Within r2SCAN+rVV10, a surface Si atom (bonded to 4 Ni and Si, and to Br of the adsorbate; 0.1 Å above the adsorbate-free surface's top heavy atom) beside reacted SiBr4 (split into Br3Si (on Ni and Si) and Br (on Si)) on bare NiSi (010) substrate (Pnma axes, b < a, c) (surface concentration Γ = 0.89 nm⁻²) (remark: the thin slab distorts; the surface is metastable, as it has a lower form; other products may be lower) is found to have a shortest Si-Ni bond distance of 2.27 Å, a largest bond length d(Si–Ni) of 2.44 Å, a d_Si-Si of 2.46 Å and a distance from surface Si to the bonded Br atom of the adsorbate of 2.27 Å.